When the reaction H(g) → H(surface) on H adsorbed on clean Ni(110), coverage 11.8 nm⁻² (surface unit cell of 0.68 nm²) is calculated with RPBE//r²SCAN+rVV10 (remark: r2SCAN+rVV10 missed its lab check; its electronic state is in doubt), the avg. reaction energy, zero to current coverage is -2.54 eV.
When the reaction 1/2 O2(g) → O(surface) on O-covered Ge(100) at 0.8 O atoms/nm², starting from the clean p(2×2) buckled-dimer surface (surface unit cell of 1.28 nm²) is calculated with RPBE//r²SCAN+rVV10 (remark: r2SCAN+rVV10 missed its lab check on metals; a rebuilt layer, which a real surface needn't reach), the avg. reaction energy, zero to current coverage is -2.07 eV.
We ran rev-vdW-DF2//r²SCAN+rVV10 on the reaction O(surface) + 2 HF(g) → 2 F(surface) + H2O(g) on initially bare m-HfO2(-111) after substitution of 5.3 O/nm² by 2 F per O removed (surface unit cell of 1.31 nm²) (remark: not checked against measurements) and found that its avg. reaction energy, zero to current coverage is -1.77 eV and its average ΔE of reaction over the coverage range from 3.1 per nm² to the present coverage is -1.36 eV.
When the reaction HF(g) → HF(surface, split or whole) on rearranged form of fluorinated wurtzite ZnO(10-10), with F, after adsorbing 3.0 HF per nm² (1.34 nm² cell) is calculated with r²SCAN+rVV10 (remark: not checked against measurements; a rebuilt layer, which a real surface needn't reach), the avg. reaction energy, zero to current coverage is -1.36 eV and the average ΔE of reaction over the coverage range from 1.5 per nm² to the present coverage is -1.23 eV.
When the reaction OH(surface) + 1/2 Br2(g) → Br(surface) + 1/2 O2(g) + 1/2 H2(g) on hydroxylated α-Al2O3(0001) with 15.3 bridging OH/nm², after substitution of 5.1 OH/nm² by Br (surface unit cell of 1.37 nm²) is calculated with r²SCAN+rVV10 (remark: not checked against measurements; a rebuilt layer, which a real surface needn't reach), the avg. reaction energy, zero to current coverage is 2.43 eV.
When the reaction 1/2 F2(g) → F(surface) on initially bare NiSi(010), in the setting Pnma, whose b is the shortest axis, after adsorbing 14.2 F per nm² (1.13 nm² cell) is calculated with rev-vdW-DF2//r²SCAN+rVV10 (remark: not checked against measurements; a rebuilt layer, which a real surface needn't reach; the starting surface has a lower form), the avg. reaction energy, zero to current coverage is -3.95 eV and the average ΔE of reaction over the coverage range from 10.6 per nm² to the present coverage is -3.83 eV.
We ran RPBE//r²SCAN+rVV10 on the reaction O(surface) + H2S(g) → S(surface) + H2O(g) on initially bare monoclinic ZrO2(-111), after replacing 6.8 O per nm² by S (1.33 nm² cell) (remark: not checked against measurements) and found that its avg. reaction energy, zero to current coverage is 0.40 eV and its average ΔE of reaction over the coverage range from 5.3 per nm² to the present coverage is 0.79 eV.
We ran RPBE//r²SCAN+rVV10 on the reaction H(surface) + HBr(g) → Br(surface) + H2(g) on Si0.5Ge0.5(100)-(2×1), with one H on each dimer atom, after replacing 6.5 H per nm² by Br (1.23 nm² cell) (remark: r2SCAN+rVV10 missed its lab check on metals; one random arrangement of the alloy) and found that its avg. reaction energy, zero to current coverage is -0.56 eV and its average ΔE of reaction over the coverage range from 4.9 per nm² to the present coverage is -0.36 eV.
When the reaction HCl(g) → HCl(surface, split or whole) on HCl-adsorbed rutile TiO2(110) (surface density 7.8 HCl nm⁻², no preadsorbed species) (surface unit cell of 1.15 nm²) is calculated with RPBE//r²SCAN+rVV10 (remark: not checked against measurements; a rebuilt layer, which a real surface needn't reach; sensitive to the slab's thickness), the avg. reaction energy, zero to current coverage is -0.16 eV and the average ΔE of reaction over the coverage range from 5.2 per nm² to the present coverage is 0.11 eV.
When the reaction Cl(g) → Cl(surface) on β-Si3N4(10-10) (clean starting surface, Cl(ads) surface density 1.5 nm⁻²) (surface unit cell of 1.32 nm²) is calculated with rev-vdW-DF2//r²SCAN+rVV10 (remark: not checked against measurements; a rebuilt layer, which a real surface needn't reach), the avg. reaction energy, zero to current coverage is -4.54 eV.
When the reaction O(surface) + H2S(g) → S(surface) + H2O(g) on initially bare amorphous InGaZnO4, after replacing 6.0 O per nm² by S (1.16 nm² cell) is calculated with r²SCAN+rVV10 (remark: not checked against measurements; a rebuilt layer, which a real surface needn't reach; one patch of a glass that a learned potential made), the avg. reaction energy, zero to current coverage is -1.05 eV and the average ΔE of reaction over the coverage range from 3.4 per nm² to the present coverage is -0.84 eV.
When the reaction O(g) → O(surface) on initially bare Ru(10-10), after adsorbing 4.4 O per nm² (0.92 nm² cell) is calculated with r²SCAN+rVV10 (remark: this method missed its lab check; r2SCAN+rVV10's magnetism here may be an artefact), the avg. reaction energy, zero to current coverage is -5.81 eV.